First-principles data

- SrAlTaO5 [C2/c]: DFT (r2SCAN) modulus of elasticity in shear 64 GPa, modulus of elasticity 164 GPa
- double perovskite Cs$_{2}$NaTbCl$_{6}$: hybrid DFT (HSE06) (remark: 4f levels left out) computed minimum direct band gap 6.55 eV